Calculated properties

With r2SCAN shifted to the HSE06 gap, we obtain for KGdP2O7 in C2 an absorption threshold for vertical transitions at α = 1 μm⁻¹ of 7.45 eV, a theoretical absorption threshold measured from the band-gap energy of 0.22 eV, an absorption threshold for vertical transitions at α = 10 μm⁻¹ of 8.94 eV, a coefficient of direct absorption for 589 nm light of 0.00 per μm and an ideal PCE at 0.5 μm absorber thickness (direct transitions only) of 0.0 %.
With r2SCAN+rVV10 shifted to the HSE06 gap, we obtain for CdS6I2 in C2/m an absorption threshold for vertical transitions at α = 1 μm⁻¹ of 3.23 eV, a theoretical absorption threshold measured from the band-gap energy of 0.47 eV, an absorption threshold for vertical transitions at α = 10 μm⁻¹ of 3.56 eV, a coefficient of direct absorption for 589 nm light of 0.00 per μm and an ideal PCE at 0.5 μm absorber thickness (direct transitions only) of 2.9 %.
With r2SCAN shifted to the HSE06 gap, we obtain for BaSc(AsO4)2 in C2/m an absorption threshold for vertical transitions at α = 1 μm⁻¹ of 3.01 eV, a theoretical absorption threshold measured from the band-gap energy of 0.45 eV, an absorption threshold for vertical transitions at α = 10 μm⁻¹ of 3.19 eV, a coefficient of direct absorption for 589 nm light of 0.00 per μm and an ideal PCE at 0.5 μm absorber thickness (direct transitions only) of 4.2 %.
Calculations on IrBr2Cl in C2/m with r2SCAN+rVV10 shifted to the HSE06 gap yield an absorption threshold for vertical transitions at α = 1 μm⁻¹ of 3.12 eV, a theoretical absorption threshold measured from the band-gap energy of 0.18 eV, an absorption threshold for vertical transitions at α = 10 μm⁻¹ of 3.34 eV, a coefficient of direct absorption for 589 nm light of 0.00 per μm and an ideal PCE at 0.5 μm absorber thickness (direct transitions only) of 3.2 %.
With r2SCAN shifted to the HSE06 gap, we obtain for LaWN3 in C2/c an absorption threshold for vertical transitions at α = 1 μm⁻¹ of 3.45 eV, a theoretical absorption threshold measured from the band-gap energy of 0.03 eV, an absorption threshold for vertical transitions at α = 10 μm⁻¹ of 3.58 eV, a coefficient of direct absorption for 589 nm light of 0.00 per μm and an ideal PCE at 0.5 μm absorber thickness (direct transitions only) of 1.4 %.
With r2SCAN+rVV10 shifted to the HSE06 gap, we obtain for C24H16O4 in C2 an absorption threshold for vertical transitions at α = 1 μm⁻¹ of 3.82 eV, a theoretical absorption threshold measured from the band-gap energy of 0.12 eV, an absorption threshold for vertical transitions at α = 10 μm⁻¹ of 4.44 eV, a coefficient of direct absorption for 589 nm light of 0.00 per μm and an ideal PCE at 0.5 μm absorber thickness (direct transitions only) of 0.3 %.
Calculations on RbYb(SO4)2 in P2/c with r2SCAN shifted to the HSE06 gap yield an absorption threshold for vertical transitions at α = 1 μm⁻¹ of 4.34 eV, a theoretical absorption threshold measured from the band-gap energy of 0.01 eV, an absorption threshold for vertical transitions at α = 10 μm⁻¹ of 4.57 eV, a coefficient of direct absorption for 589 nm light of 0.00 per μm and an ideal PCE at 0.5 μm absorber thickness (direct transitions only) of 0.0 %.
Calculations on PbBOF3 in P21/c with r2SCAN shifted to the HSE06 gap + SOC yield an absorption threshold for vertical transitions at α = 1 μm⁻¹ of 6.12 eV, a theoretical absorption threshold measured from the band-gap energy of 0.28 eV, an absorption threshold for vertical transitions at α = 10 μm⁻¹ of 6.23 eV, a coefficient of direct absorption for 589 nm light of 0.00 per μm and an ideal PCE at 0.5 μm absorber thickness (direct transitions only) of 0.0 %.
Calculations on NaZnPSe4 in I-4 with r2SCAN+rVV10 shifted to the HSE06 gap yield an absorption threshold for vertical transitions at α = 1 μm⁻¹ of 3.18 eV, a theoretical absorption threshold measured from the band-gap energy of 0.23 eV, an absorption threshold for vertical transitions at α = 10 μm⁻¹ of 3.53 eV, a coefficient of direct absorption for 589 nm light of 0.00 per μm and an ideal PCE at 0.5 μm absorber thickness (direct transitions only) of 2.8 %.
Calculations on Bi2Al4O9 in Pbam with r2SCAN shifted to the HSE06 gap yield an absorption threshold for vertical transitions at α = 1 μm⁻¹ of 4.86 eV, a theoretical absorption threshold measured from the band-gap energy of 0.77 eV, an absorption threshold for vertical transitions at α = 10 μm⁻¹ of 5.34 eV, a coefficient of direct absorption for 589 nm light of 0.00 per μm and an ideal PCE at 0.5 μm absorber thickness (direct transitions only) of 0.0 %.
Calculations on Na4TlIn3O8 in R-3m with r2SCAN shifted to the HSE06 gap yield an absorption threshold for vertical transitions at α = 1 μm⁻¹ of 3.48 eV, a theoretical absorption threshold measured from the band-gap energy of 0.65 eV, an absorption threshold for vertical transitions at α = 10 μm⁻¹ of 3.98 eV, a coefficient of direct absorption for 589 nm light of 0.00 per μm and an ideal PCE at 0.5 μm absorber thickness (direct transitions only) of 1.7 %.
Calculations on FeInO3 in R-3 with r2SCAN+U shifted to the HSE06 gap yield an absorption threshold for vertical transitions at α = 1 μm⁻¹ of 3.67 eV, a theoretical absorption threshold measured from the band-gap energy of 0.19 eV, an absorption threshold for vertical transitions at α = 10 μm⁻¹ of 4.15 eV, a coefficient of direct absorption for 589 nm light of 0.00 per μm and an ideal PCE at 0.5 μm absorber thickness (direct transitions only) of 0.7 %.
With r2SCAN shifted to the HSE06 gap, we obtain for Li2SrHfF8 in I-4 an absorption threshold for vertical transitions at α = 1 μm⁻¹ of 9.52 eV, a theoretical absorption threshold measured from the band-gap energy of 0.06 eV, an absorption threshold for vertical transitions at α = 10 μm⁻¹ of 9.88 eV, a coefficient of direct absorption for 589 nm light of 0.00 per μm and an ideal PCE at 0.5 μm absorber thickness (direct transitions only) of 0.0 %.
Calculations on C3H8N2O in P21/c with r2SCAN+rVV10 shifted to the HSE06 gap yield an absorption threshold for vertical transitions at α = 1 μm⁻¹ of 6.55 eV, a theoretical absorption threshold measured from the band-gap energy of 0.06 eV, an absorption threshold for vertical transitions at α = 10 μm⁻¹ of 6.80 eV, a coefficient of direct absorption for 589 nm light of 0.00 per μm and an ideal PCE at 0.5 μm absorber thickness (direct transitions only) of 0.0 %.
With r2SCAN shifted to the HSE06 gap, we obtain for Li4MgN3H3 in Imm2 an absorption threshold for vertical transitions at α = 1 μm⁻¹ of 4.10 eV, a theoretical absorption threshold measured from the band-gap energy of 0.04 eV, an absorption threshold for vertical transitions at α = 10 μm⁻¹ of 5.23 eV, a coefficient of direct absorption for 589 nm light of 0.00 per μm and an ideal PCE at 0.5 μm absorber thickness (direct transitions only) of 0.0 %.
With r2SCAN shifted to the HSE06 gap, we obtain for Ba2AmSbO6 in R-3 an absorption threshold for vertical transitions at α = 1 μm⁻¹ of 2.79 eV, a theoretical absorption threshold measured from the band-gap energy of 0.08 eV, an absorption threshold for vertical transitions at α = 10 μm⁻¹ of 3.21 eV, a coefficient of direct absorption for 589 nm light of 0.00 per μm and an ideal PCE at 0.5 μm absorber thickness (direct transitions only) of 6.8 %.
With r2SCAN shifted to the HSE06 gap, we obtain for Lu2MoO6 in I41/acd an absorption threshold for vertical transitions at α = 1 μm⁻¹ of 3.59 eV, a theoretical absorption threshold measured from the band-gap energy of 0.12 eV, an absorption threshold for vertical transitions at α = 10 μm⁻¹ of 4.44 eV, a coefficient of direct absorption for 589 nm light of 0.00 per μm and an ideal PCE at 0.5 μm absorber thickness (direct transitions only) of 0.9 %.
Calculations on SrMnF4 in I4/mcm with r2SCAN+U shifted to the HSE06 gap yield an absorption threshold for vertical transitions at α = 1 μm⁻¹ of 6.57 eV, a theoretical absorption threshold measured from the band-gap energy of 1.49 eV, an absorption threshold for vertical transitions at α = 10 μm⁻¹ of 6.64 eV, a coefficient of direct absorption for 589 nm light of 0.00 per μm and an ideal PCE at 0.5 μm absorber thickness (direct transitions only) of 0.0 %.
Calculations on SrMgO2 in Pnma with r2SCAN shifted to the HSE06 gap yield an absorption threshold for vertical transitions at α = 1 μm⁻¹ of 5.32 eV, a theoretical absorption threshold measured from the band-gap energy of 0.07 eV, an absorption threshold for vertical transitions at α = 10 μm⁻¹ of 6.11 eV, a coefficient of direct absorption for 589 nm light of 0.00 per μm and an ideal PCE at 0.5 μm absorber thickness (direct transitions only) of 0.0 %.
Calculations on NdC6N9 in Cmcm with r2SCAN shifted to the HSE06 gap (remark: 4f levels left out) yield an absorption threshold for vertical transitions at α = 1 μm⁻¹ of 5.22 eV, a theoretical absorption threshold measured from the band-gap energy of 0.37 eV, an absorption threshold for vertical transitions at α = 10 μm⁻¹ of 5.51 eV, a coefficient of direct absorption for 589 nm light of 0.00 per μm and an ideal PCE at 0.5 μm absorber thickness (direct transitions only) of 0.0 %.
Calculations on CsCaGaS3 in Cmcm with r2SCAN+rVV10 shifted to the HSE06 gap yield an absorption threshold for vertical transitions at α = 1 μm⁻¹ of 3.19 eV, a theoretical absorption threshold measured from the band-gap energy of 0.12 eV, an absorption threshold for vertical transitions at α = 10 μm⁻¹ of 4.95 eV, a coefficient of direct absorption for 589 nm light of 0.00 per μm and an ideal PCE at 0.5 μm absorber thickness (direct transitions only) of 2.8 %.
Calculations on SrTe in P63/mmc with r2SCAN+rVV10 shifted to the HSE06 gap yield an absorption threshold for vertical transitions at α = 1 μm⁻¹ of 3.21 eV, a theoretical absorption threshold measured from the band-gap energy of 0.62 eV, an absorption threshold for vertical transitions at α = 10 μm⁻¹ of 3.40 eV, a coefficient of direct absorption for 589 nm light of 0.00 per μm and an ideal PCE at 0.5 μm absorber thickness (direct transitions only) of 2.8 %.
With r2SCAN+rVV10 shifted to the HSE06 gap, we obtain for C16H20O3S in Cc an absorption threshold for vertical transitions at α = 1 μm⁻¹ of 3.72 eV, a theoretical absorption threshold measured from the band-gap energy of 0.00 eV, an absorption threshold for vertical transitions at α = 10 μm⁻¹ of 3.73 eV, a coefficient of direct absorption for 589 nm light of 0.00 per μm and an ideal PCE at 0.5 μm absorber thickness (direct transitions only) of 0.5 %.
Calculations on Sr2CoO2Cl2 in I4/mmm with r2SCAN+U shifted to the HSE06 gap yield an absorption threshold for vertical transitions at α = 1 μm⁻¹ of 4.22 eV, a theoretical absorption threshold measured from the band-gap energy of 0.14 eV, an absorption threshold for vertical transitions at α = 10 μm⁻¹ of 5.12 eV, a coefficient of direct absorption for 589 nm light of 0.00 per μm and an ideal PCE at 0.5 μm absorber thickness (direct transitions only) of 0.0 %.
Calculations on NaY(SeO3)2 in Pna21 with r2SCAN shifted to the HSE06 gap yield an absorption threshold for vertical transitions at α = 1 μm⁻¹ of 5.72 eV, a theoretical absorption threshold measured from the band-gap energy of 0.03 eV, an absorption threshold for vertical transitions at α = 10 μm⁻¹ of 5.94 eV, a coefficient of direct absorption for 589 nm light of 0.00 per μm and an ideal PCE at 0.5 μm absorber thickness (direct transitions only) of 0.0 %.
Calculations on Na6UO6 in R-3 with r2SCAN shifted to the HSE06 gap + SOC yield an absorption threshold for vertical transitions at α = 1 μm⁻¹ of 3.96 eV, a theoretical absorption threshold measured from the band-gap energy of 0.05 eV, an absorption threshold for vertical transitions at α = 10 μm⁻¹ of 5.42 eV, a coefficient of direct absorption for 589 nm light of 0.00 per μm and an ideal PCE at 0.5 μm absorber thickness (direct transitions only) of 0.0 %.
Calculations on Ce3WO6Cl3 in P63/m with r2SCAN+U shifted to the HSE06 gap yield an absorption threshold for vertical transitions at α = 1 μm⁻¹ of 2.94 eV, a theoretical absorption threshold measured from the band-gap energy of 0.04 eV, an absorption threshold for vertical transitions at α = 10 μm⁻¹ of 5.33 eV, a coefficient of direct absorption for 589 nm light of 0.00 per μm and an ideal PCE at 0.5 μm absorber thickness (direct transitions only) of 4.2 %.
With r2SCAN+rVV10 shifted to the HSE06 gap, we obtain for Ca(SH)2 in P-3m1 an absorption threshold for vertical transitions at α = 1 μm⁻¹ of 5.08 eV, a theoretical absorption threshold measured from the band-gap energy of 0.54 eV, an absorption threshold for vertical transitions at α = 10 μm⁻¹ of 5.32 eV, a coefficient of direct absorption for 589 nm light of 0.00 per μm and an ideal PCE at 0.5 μm absorber thickness (direct transitions only) of 0.0 %.
Calculations on ZnVF5 in C2/c with r2SCAN+U shifted to the HSE06 gap yield an absorption threshold for vertical transitions at α = 1 μm⁻¹ of 5.47 eV, a theoretical absorption threshold measured from the band-gap energy of 1.72 eV, an absorption threshold for vertical transitions at α = 10 μm⁻¹ of 6.38 eV, a coefficient of direct absorption for 589 nm light of 0.00 per μm and an ideal PCE at 0.5 μm absorber thickness (direct transitions only) of 0.1 %.
With r2SCAN shifted to the HSE06 gap, we obtain for CaMnPa2O8 in Cmmm an absorption threshold for vertical transitions at α = 1 μm⁻¹ of 3.00 eV, a theoretical absorption threshold measured from the band-gap energy of 0.09 eV, an absorption threshold for vertical transitions at α = 10 μm⁻¹ of 3.41 eV, a coefficient of direct absorption for 589 nm light of 0.00 per μm and an ideal PCE at 0.5 μm absorber thickness (direct transitions only) of 4.3 %.
With r2SCAN+U+rVV10 shifted to the HSE06 gap, we obtain for Cd5MnBr12 in C2/m an absorption threshold for vertical transitions at α = 1 μm⁻¹ of 4.36 eV, a theoretical absorption threshold measured from the band-gap energy of 0.52 eV, an absorption threshold for vertical transitions at α = 10 μm⁻¹ of 4.97 eV, a coefficient of direct absorption for 589 nm light of 0.00 per μm and an ideal PCE at 0.5 μm absorber thickness (direct transitions only) of 0.0 %.
With r2SCAN+rVV10 shifted to the HSE06 gap, we obtain for C28H26N4NiS4 in P-1 an absorption threshold for vertical transitions at α = 1 μm⁻¹ of 3.66 eV, a theoretical absorption threshold measured from the band-gap energy of 0.18 eV, an absorption threshold for vertical transitions at α = 10 μm⁻¹ of 4.05 eV, a coefficient of direct absorption for 589 nm light of 0.00 per μm and an ideal PCE at 0.5 μm absorber thickness (direct transitions only) of 0.9 %.